[r²SCAN] rhombohedral lanthanum zinc vanadium oxide (La2ZnVO6) (R-3, No. 148): total magnetic moment per atom = 0.10 μ_B/atom
[r²SCAN] Co2NiCu (R3m): total magnetic moment per atom = 1.04 μ_B/atom